First-principles data

ordered Ta3.5Nb0.5N3 (C2/m) | vdW-DF-cx (remark: doubtful: it includes the strain energy of another functional's geometry) | ΔE_mix vs. I4/mmm Nb4N3 and I4/mmm Ta4N3 1.713 meV per atom
U3O8 (Cmmm) | PBEsol+U | maximum atom-resolved spin moment 0.822 Bohr magnetons
ordered CuAl0.5Ga0.5Se0.5Te1.5 (Cm) | PBEsol+D3(BJ) (remark: doubtful: it includes the strain energy of another functional's geometry) | ΔE_mix vs. Cm Cu2Ga2SeTe3 and Cm Cu2Al2SeTe3 -1.554 meV per atom
Ca2PdZn4Si3 (P-4m2), Cd substituting for Ca, 1 in 8 | HSE06 | DOS within ~0.4 eV of EF 0.262 states/eV per atom
Mg2InN (R-3m), (11-20) surface, 6.4 Å film | optB88-vdW | DOS within ~0.2 eV of EF 0.201 states/eV per atom
GdNi4Si (Cmmm) | HSE06 | DOS within ~0.4 eV of EF 0.389 states/eV per atom | spin polarization near the Fermi level 5.97 % | maximum atom-resolved spin moment 7.139 Bohr magnetons
MgPbSnSe3 (P3m1), (11-20) surface, 6.2 Å film | HSE06 | EA 3.92 eV
SrPd2Al (P63/mmc), (10-10) surface, 11.3 Å film | GAM (remark: doubtful: it includes the strain energy of another functional's geometry) | γ_surf 0.99 J/m^2
MgVO3 (Cmcm), nickel substituting for magnesium (Ni_{Mg}), 1-in-6 replacement | BEEF-vdW (remark: doubtful: it includes the strain energy of another functional's geometry) | substitutional energy 4.72 eV
Zr3RuO, (110) film, about 9 Å thick (on the ordered crystal's own axes) | TASK | electron work function 2.81 eV
BaHfAs2 (R-3m) | HSE06 (remark: doubtful: it includes the strain energy of another functional's geometry) | E_form -1.24 eV/atom
ordered In0.5Ga0.5S0.25Se0.75 (Pm) | rev-vdW-DF2 | volume per atom 26.5 Å3/atom